With HSE06, we obtain for BaGa2Sb2O7 (space group R32, rhombohedral) a calculated least direct gap of 4.69 eV, a calculated band gap with spin-orbit coupling of 4.42 eV, a density of 4.80 g/cm³ and an energy above competing phases of -4 meV/atom.
With r2SCAN, we obtain for BiScTeO6 (space group P-31c, trigonal) a lattice thermal conductivity along a at 300 K by the Boltzmann equation in r2SCAN of 3.71 W/(m K), a lattice thermal conductivity along b at 300 K by the Boltzmann equation in r2SCAN of 3.71 W/(m K), a lattice thermal conductivity along c at 300 K by the Boltzmann equation in r2SCAN of 3.32 W/(m K), a free path beyond which half of the heat is carried at 300 K by the Boltzmann equation in r2SCAN of 15.0 nm, a mean lattice thermal conductivity with one isotope of each element at 300 K by the Boltzmann equation in r2SCAN of 3.59 W/(m K) and a share of the heat-carrying phonons' scattering that is by four-phonon collisions at 300 K by the Boltzmann equation in r2SCAN of 7.9 %.
With Boltzmann equation in PET-MAD, on a structure that the potential relaxed and DFT didn't, we obtain for InSiS3 (space group R-3) (temperature: 300) a mean lattice thermal conductivity at 300 K by the Boltzmann equation in a learned potential of 4.33 W/(m K), a mean lattice thermal conductivity with one isotope of each element at 300 K by the Boltzmann equation in a learned potential of 4.36 W/(m K), a mean width of the phonons, as a share of their frequency, at 300 K by the Boltzmann equation in a learned potential of 1.94 %, a share of the lattice thermal conductivity that is tunnelling between modes at 300 K by the Boltzmann equation in a learned potential of 3.55 %, a share of the heat-carrying phonons' scattering that is by four-phonon collisions at 300 K by the Boltzmann equation in a learned potential of 5.2 % and a free path beyond which half of the heat is carried at 300 K by the Boltzmann equation in a learned potential of 65.9 nm.
Calculations on rock-salt ScSb (space group Fm-3m) with the Boltzmann equation for a metal (on r2SCAN's electron-phonon coupling, with PBEsol's spin-orbit correction) yield a mean free path of electrons at 300 K of 28.2 nm, a phonon-limited resistivity at 300 K of 17.91 μΩ cm, a resistivity at 300 K of a square wire 8 nm wide in r2SCAN, with any correction for spin-orbit coupling of 65.5 μΩ cm, a Drude lifetime of the electrons at 300 K in r2SCAN, with any correction for spin-orbit coupling of 41.0 fs, a ratio of the highest to the lowest resistivity by direction in r2SCAN, with any correction for spin-orbit coupling of 1.00 and a phonon-limited resistivity at 300 K along the best direction in r2SCAN, with any correction for spin-orbit coupling of 17.91 μΩ cm.
With G0W0 with the Wannier-Mott model (from r2SCAN), we obtain for Sc2GeTe4 (space group C2/m, monoclinic) (remark: estimated for the indirect exciton, with the direct one at 1.39 eV, and with the binding by the Wannier-Mott model) a calculated optical gap by G0W0 and the Bethe-Salpeter equation of 0.98 eV.
Calculations on CoMoTeO6 (space group P21212, orthorhombic) with r2SCAN+U+rVV10 yield a share of the heat-carrying phonons' scattering that is by four-phonon collisions at 300 K by the Boltzmann equation in r2SCAN+U of 10.0 % and a free path beyond which half of the heat is carried at 300 K by the Boltzmann equation in r2SCAN+U of 12.8 nm.
Calculations on CuBe2GaTe4 (space group I-42m, tetragonal) (temperature: 300) with Boltzmann equation in PBEsol yield a mean lattice thermal conductivity at 300 K by the Boltzmann equation in PBEsol of 21.37 W/(m K), a lattice thermal conductivity in its worst direction at 300 K by the Boltzmann equation in PBEsol of 18.87 W/(m K), a ratio of the best direction's lattice thermal conductivity to the worst's at 300 K by the Boltzmann equation in PBEsol of 1.20, a mean width of the phonons, as a share of their frequency, at 300 K by the Boltzmann equation in PBEsol of 0.66 % and a share of the lattice thermal conductivity that is tunnelling between modes at 300 K by the Boltzmann equation in PBEsol of 0.44 %.
Calculations on the (113) surface of WMo (space group Cmmm) with r2SCAN yield a work function of 4.20 eV.